Computed values

Q: What does mBEEF give for Zr4TiZn (Cmmm) (remark: doubtful: it includes the strain energy of another functional's geometry)?
A: The E_f is -0.04 eV per atom.

Q: What does rev-vdW-DF2 give for Mo2W2TaSi10 (I4/mmm, #139)?
A: The E_f is -0.39 eV per atom.

Task: estimate the r2SCAN+SOC result for InCdAgSe3 (Cm, #8) (remark: doubtful: it includes the strain energy of another functional's geometry).
Answer: E_f -0.60 eV per atom

Q: What does OFR2 give for Mg2Au2Ag3 (C2/m) (remark: doubtful: it includes the strain energy of another functional's geometry)?
A: The E_f is -0.28 eV per atom.

Task: estimate the TM result for IrSc2O6 (P4_2/mnm, #136) (remark: doubtful: it includes the strain energy of another functional's geometry).
Answer: E_f -2.22 eV per atom

Q: What does r2SCAN give for ZnRhCa (Pnma, #62)?
A: The E_f is -0.47 eV per atom.

Q: What does r2SCAN give for perovskite CuRbF3 (I4/mcm, #140)?
A: The E_f is -2.32 eV per atom.

Task: estimate the r2SCAN+D3(BJ) result for PtSTe (Cm, #8).
Answer: E_f -0.41 eV per atom

Task: estimate the r2SCAN+D3(BJ) result for In2Sb2S3Te3 (R3m).
Answer: E_f -0.41 eV per atom

Task: estimate the HSE06 result for Ti2V2O7 (C2/m, #12) (remark: doubtful: it includes the strain energy of another functional's geometry).
Answer: E_f -2.96 eV per atom

Q: What does r2SCAN+D4 give for SrSiAs2O8 (C2/m, #12)?
A: The E_f is -2.18 eV per atom.

Task: estimate the MACE-MPA-0+D3(BJ) (machine-learned potential) result for ZrNa2Se3 (C2/m, #12).
Answer: E_f -1.35 eV per atom